crystal; space group; system; theory; remark; result
polar orthorhombic zirconia; -; Cl at an interstitial site (Cl_i); r²SCAN with HSE06 band edges; "a lower state may be missing; the guest may have taken a host atom's site; the host's gap may be too narrow; the carriers probably lie mostly on the host's atoms"; "(-1/+1) thermodynamic transition level above the valence band edge 2.06 eV; (-1/+1) thermodynamic transition level below the conduction band edge 3.44 eV; (-2/-1) thermodynamic transition level above the valence band edge 4.86 eV; (-2/-1) thermodynamic transition level below the conduction band edge 0.64 eV"
4H-silicon carbide; -; C interstitial (C_i), in its lowest form at each charge; r²SCAN; not checked against measurements; "(+1/+2) thermodynamic transition level above the valence band edge 0.59 eV; dε(+2/+1)/dP, referenced to the VBM 4 meV/GPa; d(EC − ET)/dp, +2/+1 level -2 meV/GPa"
O interstitial inside the layer of free-standing monolayer 2H-MoS2; -; -; rev-vdW-DF2; "the same atoms are lower as another defect; such values missed their lab check"; "(0/+1) thermodynamic transition level above the valence band edge -0.26 eV; (0/+1) thermodynamic transition level below the conduction band edge 1.99 eV; absolute (+1/0) transition level (vacuum level = 0) -6.42 eV; (-1/0) thermodynamic transition level above the valence band edge 2.06 eV; (-1/0) thermodynamic transition level below the conduction band edge -0.33 eV; absolute (0/-1) transition level (vacuum level = 0) -4.10 eV"
diamond cubic silicon; Fd-3m; Rh at an interstitial site (Rh_i), in its lowest form at each charge; r²SCAN; -; "(-1/0) thermodynamic transition level above the valence band edge 0.34 eV; dε(0/-1)/dP, referenced to the VBM 4 meV/GPa; d(EC − ET)/dp, 0/-1 level -22 meV/GPa"
zinc-blende aluminum arsenide; -; Li-for-Al substitution (LiAl); DD-RSH-CAM; -; "(-2/-1) thermodynamic transition level above the valence band edge 0.81 eV; (-2/-1) thermodynamic transition level below the conduction band edge 1.43 eV"
α-quartz SiO2; P3221; Mg on Si's site next to interstitial H, net spin 1 μB at charge +2 and 0 μB at charge +1; DD-r²SCAN; "it has rearranged away from the named sites; the same atoms are lower as another defect"; "(+1/+2) thermodynamic transition level above the valence band edge 2.19 eV; (+1/+2) thermodynamic transition level below the conduction band edge 8.39 eV"
tetragonal barium titanate; -; Ru-for-Ti substitution (RuTi); HSE; "the perfect host is probably unstable at 0 K; less sure for a partly filled d or f shell; the host's gap is unsure"; "(+1/+2) thermodynamic transition level above the valence band edge 0.59 eV; (+1/+2) thermodynamic transition level below the conduction band edge 2.77 eV; (0/+1) thermodynamic transition level above the valence band edge 1.83 eV; (0/+1) thermodynamic transition level below the conduction band edge 1.54 eV; (-1/0) thermodynamic transition level above the valence band edge 2.12 eV; (-1/0) thermodynamic transition level below the conduction band edge 1.24 eV"
monoclinic hafnium oxide; P21/c; Cu at an interstitial site (Cu_i), net spin 0 μB at charge +3 and 1 μB at charge +2; HISS; this method missed its lab check; "(+2/+3) thermodynamic transition level above the valence band edge 0.86 eV; (+2/+3) thermodynamic transition level below the conduction band edge 5.71 eV"
h-BN; P63/mmc; Al on B's site; G₀W₀@r²SCAN + r²SCAN+rVV10 relaxation energies; "may be too deep; the host's gap may be too narrow; the carriers may be the host's own; not converged with the cell's size; not checked against measurements"; (-2/0) thermodynamic transition level above the valence band edge 5.60 eV
W-site Rh in free-standing 2H-WSe2 single layer; -; -; dielectric-dependent range-separated hybrid r²SCAN; such values missed their lab check; "(+1/+2) thermodynamic transition level above the valence band edge -0.02 eV; (+1/+2) thermodynamic transition level below the conduction band edge 2.60 eV; absolute (+2/+1) transition level (vacuum level = 0) -5.79 eV; (0/+1) thermodynamic transition level above the valence band edge 0.85 eV; (0/+1) thermodynamic transition level below the conduction band edge 1.73 eV; absolute (+1/0) transition level (vacuum level = 0) -4.92 eV"
ordered Hf0.5Zr0.5O2; Pc; H at an interstitial site (H_i), an ordered alloy, in its lowest form at each charge; HSE; not checked against measurements; "(-1/+1) thermodynamic transition level above the valence band edge 4.02 eV; dε(+1/-1)/dP, referenced to the VBM 3 meV/GPa; d(EC − ET)/dp, +1/-1 level 8 meV/GPa"
orthorhombic germanium selenide; -; Si-for-Se substitution (SiSe); HSE; -; "(-2/0) thermodynamic transition level above the valence band edge 0.54 eV; (-2/0) thermodynamic transition level below the conduction band edge 0.83 eV"
excess Ge atom dissolved in fluorosilicate glass (SiOF) at 7% F; -; mean over cells' lowest sites; r²SCAN; "not checked against measurements; the glass is a bond-switching model"; "(+1/+2) thermodynamic transition level above the valence band edge 2.03 eV; (0/+1) thermodynamic transition level above the valence band edge 3.30 eV"
normal spinel magnesium aluminate; -; Fe-for-Mg substitution (FeMg); DD-RSH-CAM; "less sure for a partly filled d or f shell; the carriers may be the host's own; a charge may not be stable; the host's gap may be too wide; this method missed its lab check"; "(+2/+4) thermodynamic transition level above the valence band edge 0.51 eV; (+2/+4) thermodynamic transition level below the conduction band edge 8.73 eV; (+1/+2) thermodynamic transition level above the valence band edge 0.74 eV; (+1/+2) thermodynamic transition level below the conduction band edge 8.50 eV"
rutile germanium dioxide; P42/mnm; oxygen–germanium divacancy (VO–VGe), in its lowest form at each charge; r²SCAN; not checked against measurements; "(-2/-1) thermodynamic transition level above the valence band edge 0.76 eV; dε(-1/-2)/dP, referenced to the VBM 15 meV/GPa; d(EC − ET)/dp, -1/-2 level 37 meV/GPa"
2H-WS2; P63/mmc; Sb on W's site; G₀W₀@r²SCAN + r²SCAN+rVV10 relaxation energies; "a charge may not be stable; not converged with the cell's size; not checked against measurements"; (-2/-1) thermodynamic transition level above the valence band edge 1.46 eV